Calculated properties

According to PBEsol + transition-state theory with r²SCAN vibrations, orthorhombic AlZr (Cmcm) (Al-rich by 0.2 at.%) (remark: the same calculation in r2SCAN missed its lab check on diffusion in compounds; a lower path may exist) has a local Arrhenius slope −k_B ∂ln D/∂(1/T) at 300 °C for net-transport, non-tracer D of Zr along c of 3.69 eV, a log₁₀ of the c-axis Zr diffusivity for net mass transport (not the tracer diffusivity) in cm²/s at 100 °C of -52.5, a log₁₀ of the c-axis Zr diffusivity for net mass transport (not the tracer diffusivity) in cm²/s at 300 °C of -35.5 and a log₁₀ of the c-axis Zr diffusivity for net mass transport (not the tracer diffusivity) in cm²/s at 400 °C of -30.6. At the HSE06 level, a Zn atom occupying an In lattice site in bixbyite indium(III) oxide (Wyckoff position 24d, coordinated by 6 O at an average distance of 2.19 Å) (remark: the host's gap may be too narrow; not checked against measurements) shows an E(2+/1+) - E_VBM of 0.76 eV, an E_CBM - E(2+/1+) of 1.85 eV, an E(1+/1−) - E_VBM of 1.16 eV and an E_CBM - E(1+/1−) of 1.45 eV. According to harmonic transition-state theory on r²SCAN+rVV10//rev-vdW-DF2, the cleavage reaction N₂H₄(a) → 2 NH₂(a) on the NH-covered Ir(111) facet (7.8 NH per square nanometre) (surface cell area 1.03 nm²) (remark: the same calculation in rev-vdW-DF2 missed its lab check on clean surfaces' barriers; the barrier may be too high, as the path starts above the reactants' lowest state; the layer rearranges into a higher form than its reference, and a lower one may exist) has a log10(k_rev/s⁻¹) at 300 °C, per site at unit coverages of -0.5. According to r²SCAN + SOC, orthorhombic LaPt (Cmcm) (r2SCAN-relaxed structure, a < c < b) has a ⟨v_F⟩ of 6.00 ×10⁵ m/s. At the r²SCAN on r²SCAN+rVV10 geometries level, a surface N atom (bonded to 4 Al; 2.5 Å below the surface's top heavy atom; one of 5 alike) of AlN(0001) with a 3:4 ratio of adsorbed F to top-layer Al (remark: the slab has an unscreened polarization field) shows a ground-state QTAIM charge of N of -2.37 e, a Q_Bader of N (final state, incl. core-hole charge) of -1.74 e and a range of initial-state N 1s core-level shifts among like atoms (max − min) of 0.11 eV. According to LAK ΔSCF on r²SCAN geometries, an O atom (of a hydroxyl; neighbours In at 2.08 Å (which has 5 O), In at 2.10 Å (6 O); H at 1.013 Å; 1.01 Å from the defect) at interstitial H (charge -1; as a hydroxyl; nearest metals In at 2.6 Å, In at 2.7 Å, In at 2.8 Å, In at 2.8 Å and Zn at 3.1 Å) in amorphous In-Ga-Zn-O (In:Ga:Zn = 4:2:3) (remark: a learned potential made the glass; it may ionize in a larger cell; metals trap two of the electrons, and in HSE06 such forms are almost never as stable as charge +1; includes a lasting rearrangement of the glass; without the cell's charged background, about 0.2 eV higher per unit of positive charge) has a ΔBE(O 1s) relative to the O mean in the defect-free film of 0.75 eV. According to r²SCAN+rVV10, an isolated slab of 10 cation layers cleaved from bulk rutile GeO₂ (P42/mnm) along the (100) plane (clean surface) (remark: not checked against measurements) has an average bond distance in metal layer 1 counting inward from the surface (mean of top and bottom) of 1.861 angstrom, an average bond distance in metal layer 2 counting inward from the surface (mean of top and bottom) of 1.885 angstrom, an average bond distance in metal layer 3 counting inward from the surface (mean of top and bottom) of 1.888 angstrom, an average bond distance in metal layer 4 counting inward from the surface (mean of top and bottom) of 1.888 angstrom and an average bond distance in metal layer 5 counting inward from the surface (mean of top and bottom) of 1.887 angstrom. According to HISS, a N atom occupying an O lattice site in monoclinic hafnia (at the O site with 3 Hf neighbors (average distance 2.08 Å), spin moment 0 μB in the +3 charge state and 1 μB in the +2 charge state, with the +2 charge state in a metastable structure) (remark: one charge is never the lowest (negative U); a lower electronic state was found; one vibration describes it poorly; such values missed their lab check) has a Huang–Rhys factor in charge state +3, starting from the geometry of charge state +2 of 33, an effective vibrational quantum ħΩ at charge +3 along the generalized coordinate Q between charge states +3 and +2 of 68 meV, a Huang–Rhys factor in charge state +2, starting from the geometry of charge state +3 of 130 and an effective vibrational quantum ħΩ at charge +2 along the generalized coordinate Q between charge states +3 and +2 of 33 meV. According to RPBE, a single Zr adatom on bare TiN(100) (remark: the same calculation in r2SCAN+rVV10 missed its lab check on barriers; the program warned about an electronic state) has an adatom migration barrier for hopping in the most favorable direction of 0.187 eV. According to r²SCAN+rVV10, hydroxylated MgO(111), with 13.1 bridging OH per nm², after replacing 1.1 OH per nm² by Cl (0.92 nm² cell) has an average Bader charge, before surface modification, on surface Mg atoms that receive 1 added Cl of 1.75 e, a mean net atomic charge (Bader) after modification, surface Mg with 1 added Cl neighbours of 1.74 e, a ⟨d(Mg–O)⟩ of the intact back bonds before modification for surface Mg bonded to 1 of the added Cl atoms of 2.067 angstrom and a mean bond distance from surface Mg carrying 1 added Cl to its back-bonded O neighbors, intact bonds, after modification of 2.044 angstrom. According to r²SCAN+rVV10//rev-vdW-DF2, the reaction Al(N(CH3)2)(MeCp)* → Al(N(CH3)2)* + (MeCp)* on Al/Sc-terminated Al3Sc(111) (remark: the same calculation in rev-vdW-DF2 missed its lab check; the surface itself rearranges) has a transition-state energy relative to the adsorbed reactant of 0.36 eV. At the DD-r²SCAN level, a Sn atom occupying a Ga lattice site next to a F interstitial defect in monoclinic InGaZnO₄ (IGZO) (P2/m) (ordered cations, ground-state configuration in each charge state) (remark: the supercell may bias an open shell's anisotropy; not checked against measurements) shows a dE_f/dε_∥ ((001) biaxial strain, tension positive, charge state +1, E_F = E_VBM) of -170 meV/% and a slope of defect formation energy vs. tensile strain, uniaxial stress along [100], charge +1, Fermi level at the valence band edge of -58 meV/%. At the rev-vdW-DF2 level, the reaction WOF3* → WF3* + O* on W(110) (remark: the barrier may be too low, as DFT didn't follow the whole path) shows a d(W–O) at the transition state for the bond being cleaved of 2.79 angstrom, an imaginary frequency of the transition state (magnitude, rigid slab) of 26 1/cm, a net atomic Bader charges summed over the adsorbate in the transition state of -1.63 e and a change in forward activation energy on including zero-point energy of -0.02 eV. At the rev-vdW-DF2 level, solid Al(iPr-amd)3 (molecular crystal, space group R3, 1 formula unit per primitive cell, hypothetical packing copied from the In analogue, an ordered model of a disordered crystal) shows an average Al-N bond distance of 2.028 angstrom, a shortest intermolecular d(C···H) of 2.85 angstrom, an intermolecular d_min(C···C) of 3.42 angstrom and an intermolecular d_min(H···H) of 2.36 angstrom. At the DD-r²SCAN level, a Ti atom occupying a Si lattice site in beta-silicon nitride (global-minimum configuration found for each charge state) (remark: not checked against measurements) shows a relaxation volume of the defect with charge -2, electron chemical potential at the VBM of 12.1 Å³ and a relaxation volume in charge state -2 with the Fermi level at the conduction band minimum of 7.5 Å³. According to rev-vdW-DF2, AlHCl₂* -> AlCl₂* + H* on γ-TiAl(110) with Al termination has a d(Al–H) at the transition state for the bond being cleaved of 2.31 angstrom, an imaginary frequency of the transition state (magnitude, rigid slab) of 132 1/cm, a net atomic Bader charges summed over the adsorbate in the transition state of -1.60 e and a change in forward activation energy on including zero-point energy of -0.07 eV. According to PBE0-D3(BJ)/SMD//B3LYP-D4 with 12 explicit outer waters, the aqueous half-reaction [Co(C4H4O6)(H2O)4]⁺ + e⁻ ⇌ [Co(C4H4O6)(H2O)3] + H2O (ligand, in any protonation state: L-tartrate) (remark: the method's mean absolute error on like measurements is 0.19 V) has a standard redox potential (vs. SHE) of 1.74 V. At the HSE06 level, rhombohedral Ir₃MgSi₇ (R3̄c) (r2SCAN-relaxed structure) shows an a-axis ρ₀λ figure of merit in the constant-mean-free-path approximation of 26.4 ×10⁻¹⁶ Ω m², a resistivity–mean free path product for transport along c, constant-λ approximation of 28.7 ×10⁻¹⁶ Ω m² and a ρ·λ (constant-MFP model, with ρ taken as 3/Tr σ) of 27.1 ×10⁻¹⁶ Ω m². According to r2SCAN, a Zn atom (bonded to 3 O; to 4 O without the defect; 1.74 Å from the defect) at an O vacancy (charge 0; the missing O was bonded to 2 In and 2 Zn; nearest metals Zn at 1.7 Å, In at 1.8 Å, In at 2.0 Å, Zn at 2.4 Å and Zn at 3.1 Å) in amorphous In-Ga-Zn-O (In:Ga:Zn = 5:1:6) (remark: such values missed their lab check; a learned potential made the glass; the sign means little, as η is near 1) has a ⁶⁷Zn C_Q of 9.9 MHz and a quadrupolar asymmetry parameter η_Q of 0.96. According to PBEsol ΔSCF on HSE06 geometries, a Si atom (bonded to 2 O at 1.63 to 1.64 Å and 2 Si at 2.32 to 2.37 Å; 4.1 Å from the defect's centre; 0.6 Å into the Si from the Si/SiO2 interface at the channel's upper face) at interstitial H (charge -1; 2.2 Å into the amorphous SiO2 from the Si/SiO2 interface at the channel's upper face) in a stack of HfO2/SiO2 on Si(001) (remark: atoms' shifts narrowly missed their lab check; one small model of the interface; includes a wider rearrangement of the stack; the frozen core made Si's shifts 12% too large in test molecules) has an E_B(Si 2p, with defect) − E_B(Si 2p, same atom without defect) of 0.03 eV, a ΔE_B^initial(Si 2p) vs. the same atom without the defect of 0.04 eV and a screening part of the defect-induced Si 2p core-level shift (same atom, with vs. without the defect) of -0.01 eV. According to B3LYP-D4/C-PCM, the second intermediate in the aqueous cleavage of the Si-O bond of Si(OSiH3)F2-OSiH3 (a cluster model of SiO2) by acid hydrolysis with H3O⁺ (3 further explicit waters, etchant at 1 mol/L, associative path; at this point: adduct) has a length of the Si–O bond to the leaving group of 1.866 angstrom. At the rev-vdW-DF2//r²SCAN+rVV10 level, the reaction Hf(C2H5)* + 3 F* → HfF3(C2H5)(g) at the added Hf atom (originally bonded to 6 F) on (100) surface of HfF₄ with one extra HfF₄ unit (1.52 nm² surface cell) (remark: not checked against measurements) shows a desorption energy of the volatile etch product of 1.32 eV. At the RPBE//rev-vdW-DF2 level, the surface reaction N₂O(ads) → N₂(ads) + O(ads) on Ru(0001) precovered with 1.9 ethylcyclopentadienyl groups per nm² (surface cell area 1.59 nm²) (remark: not checked against measurements) shows a Δ_rE for separately adsorbed species of -2.60 eV. According to r2SCAN, a Bi atom occupying a Hf lattice site in orthorhombic ordered Hf₀.₅Zr₀.₅O₂ (Cmmm) has a Bader charge of the Bi atom in charge state +1 of 2.67 e and a Bader charge of the Bi atom in charge state -1 of 2.04 e.